Simulation summary

ordered Sn<sub>0.25</sub>Ge<sub>0.5</sub>Si<sub>0.25</sub>O<sub>2</sub> in P2/m, monoclinic, neutral silicon monovacancy (VSi), vs. pure elements, 48 atoms/cell / PBEsol / defect formation energy: 13.89 eV
ordered Ga<sub>0.5</sub>Al<sub>0.5</sub>P<sub>0.75</sub>Sb<sub>0.25</sub> in Pm, monoclinic, gallium-site zinc (ZnGa) (next to 3 P and 1 Sb), 1 out of 8 / PBEsol / computed max. energy gap near E<sub>F</sub>: 0.232 eV / computed energy separation between the highest filled and lowest empty states: 0.000 eV
PbCd<sub>2</sub>Sn<sub>2</sub>SeTe<sub>4</sub> in Cmmm, orthorhombic / PBEsol / electronic density of states near the Fermi level (within about 0.4 eV): 0.180 states/eV per atom
ScAgTe2 in R3m / evGW@r2SCAN / computed max. energy gap near E<sub>F</sub>: 1.345 eV / computed energy separation between the highest filled and lowest empty states: 1.345 eV
Sn<sub>2</sub>PdLa(100) slab in Cmcm, orthorhombic, 9.0 Å thick layer / r2SCAN / ⟨d<sub>NN</sub>⟩: 2.787 Å / film thickness (nucleus to nucleus): 7.281 Å / minimum distance between any two atoms: 2.590 Å
ordered LaZn<sub>3</sub>Si<sub>0.5</sub>Ge<sub>0.5</sub> in Amm2, orthorhombic / HSE06 / electronic density of states near the Fermi level (within about 0.4 eV): 0.217 states/eV per atom / modulus of rigidity (Hill average): 60.14 GPa / polycrystalline Young's modulus (Hill): 143.3 GPa / highest phonon frequency at q = 0 for the cell used in the calculation: 318.8 1/cm / Poisson's ratio (Hill): 0.192 / longitudinal sound speed in the polycrystalline material: 4.887 km/s
Heusler InNi<sub>2</sub>Mg(110) slab in Fm-3m, cubic, 4.3 Å thick layer / r2SCAN / vacuum work function: 3.84 eV
TiSb<sub>4</sub> in Cmmm, orthorhombic / r2SCAN / E<sub>form</sub>: -0.08 eV atom⁻¹
CoHf<sub>2</sub>Ge<sub>2</sub>(100) slab in P4/mbm, tetragonal, 9.3 Å thick layer / HSEsol / vacuum work function: 3.93 eV
CuP2 in P21/c, (001) surface, 6.9 Å film / r2SCAN (remark: doubtful) / vacuum work function: 5.34 eV
SnGe3Se3Te in Cm / PBEsol (remark: without LO-TO splitting) / highest phonon wavenumber at q = 0 (without LO–TO splitting): 184 1/cm
NiCuAl2 in Fm-3m, (110) surface, 10.3 Å film / LDA (remark: doubtful: it includes the strain energy of another functional's geometry) / surface formation energy: 1.58 J/m²
FeW<sub>2</sub>Ta<sub>3</sub> in P4/mmm, tetragonal / r2SCAN / electronic density of states near the Fermi level (within about 0.4 eV): 0.655 states/eV per atom / spin polarisation in the vicinity of the Fermi level: 19.37 % / largest local spin magnetic moment μ<sub>spin</sub>: 1.705 Bohr magnetons
K2Pd3Se4 in Fmmm / PBEsol (remark: without LO-TO splitting) / highest phonon wavenumber at q = 0 (without LO–TO splitting): 258 1/cm
alpha-NiMoO4 in C2/m, Fe substituting for Ni (site 2 of 2), 1 in 4 / PBEsol+DMFT / long-time d-shell moment in the paramagnet (maximum over sites): 3.769 Bohr magnetons / maximum equal-time d-shell moment: 3.808 Bohr magnetons
VNbNa<sub>2</sub>S<sub>4</sub> in P-6m2, hexagonal, vanadium-site hafnium (Hf<sub>V</sub>), 1 out of 4 / r2SCAN / a-axis length: 3.408 Å / lattice constant c: 14.04 Å / avg. dopant–NN distance (6 neighbors): 2.523 Å / volume change per atom: 2.826 %
Ga2SSeTe in Cm, #8, point defect O_Se, substituted fraction x = 1/6 / HSE06 / computed max. energy gap near E<sub>F</sub>: 1.608 eV / computed energy separation between the highest filled and lowest empty states: 1.608 eV
Ga3AlAs2Sb2 in Cmm2, neutral Ga-on-Al antisite, 32-atom cell, from the pure elements / PBEsol / defect formation energy: 0.10 eV
ordered Mg<sub>0.4</sub>Zn<sub>0.6</sub>S in C2, monoclinic / PBEsol / volume per atom: 20.5 A^3/atom
stannite-type copper cadmium tin selenide, copper-site beryllium (BeCu), 1 out of 10 / HSE06 / computed max. energy gap near E<sub>F</sub>: 0.635 eV / computed energy separation between the highest filled and lowest empty states: 0.000 eV [experimental value: undoped Cu2CdSnSe4 (I-42m): band gap = 0.9 eV]
Al<sub>3</sub>Zn<sub>4</sub> in P6<sub>3</sub>/m, hexagonal / LDA (remark: doubtful: it includes the strain energy of another functional's geometry) / E<sub>form</sub>: 0.07 eV atom⁻¹
Al<sub>7</sub>Zn<sub>2</sub>Y<sub>3</sub> in R-3m, rhombohedral, neutral yttrium monovacancy (VY) (20-fold site), vs. pure elements, 48 atoms/cell / PBEsol / defect formation energy: 2.84 eV
Sb2STe2 in P2/m, sheet, 3 layers / HSE06+D3 / CBM depth below vacuum: 4.65 eV
CsFeGaF6 in P312 / HSE06 / largest local spin magnetic moment μ<sub>spin</sub>: 3.644 Bohr magnetons